Simulation summary

According to r²SCAN+rVV10, a surface O atom (bonded to Si, and to Ge of the adsorbate; 0.1 Å above the adsorbate-free surface's top heavy atom) beside the adsorbed product of the step O-Ge(OEt)3* + Sb(SiMe3)3 → O-Ge(OEt)2(Sb(SiMe3)2)* + SiMe3(OEt) (earlier: Ge(OEt)4 binds at O-H and loses OEt as EtOH) on α-cristobalite SiO2(101) surface with 4.9 single silanol groups per nm² (θ = 0.61 nm⁻²) (remark: the product may have lower forms) has a bond length O-Si of 1.61 Å and a bond length O-Ge (to the adsorbate) of 1.77 Å.